First-principles data

* body-centred cubic W(110) / melt-quenched W5Si3 / body-centred cubic W(110) structure with a W5Si3 thickness near 10 Å, best of 3 small samples by total energy, bottom/middle/top order, close-packed rows ∥ close-packed rows: r²SCAN + Landauer transport (remark: this method missed its lab check on sharp joins of pure metals; a learned potential made the glass; the film has at least partly crystallized) RA product 3.34 fΩ m², 1 − T̄ (T̄ = mean electron transmission probability) 72.8 %, G/A (Landauer) 0.2178 ×10¹⁵ S/m²
* Σ7 (321)[-111] symmetric tilt grain boundary in rock-salt TiC: PBEsol + Landauer transport (remark: the same calculation in r2SCAN missed its lab check on pure metals' clean boundaries) RA product 17.5 fΩ m², 1 − T̄ (T̄ = mean electron transmission probability) 85.0 %, G/A (Landauer) 0.04849 ×10¹⁵ S/m²